Calculated properties

crystal  system  theory  remark  result
reconstructed bare monoclinic HfO2(001) with O then replaced by S at 8.5 per nm²  recoil ejection of Hf from the surface, surface-normal outward recoil, Hf with 2 Hf-O / 4 Hf-S bonds to the surface, 1.38 Å below the topmost atom, lateral cell 1.06 nm², 0 K  r2SCAN  not checked against measurements  neutral Hf removal energy at frozen geometry 18.02 eV
Si(100)-(2×1), with one H on each dimer atom, then modified (H replaced by I: 0.8 per nm²)  recoil ejection of SiI from the surface, kick along the outward normal to the group SiI as a whole, which has 3 Si-Si bonds to the surface and whose Si lies 2.29 Å below the highest atom, 1.18 nm² cell at 0 K  RPBE on r²SCAN geometries  the same calculation in r2SCAN missed its lab check on differences between elements' cohesive energies  single-point removal energy of neutral SiI with no geometry optimization 5.64 eV